Simulation summary

diamond cubic Si, carbon interstitial paired with boron at a substitutional site, charge 0, spin 1/2, about C2v symmetry, nucleus: Si with 1 B at 2.04 Å and 3 Si at 2.34 to 2.39 Å, 2.97 Å from the atom with the most spin, mean of 2 alike by r²SCAN on HSE06 geometries (remark: the isotropic part lacks core polarization) -> ²⁹Si isotropic hyperfine coupling constant -128 MHz, anisotropic HF interaction constant b for ²⁹Si (defined by A∥ = a + 2b) -7.44 MHz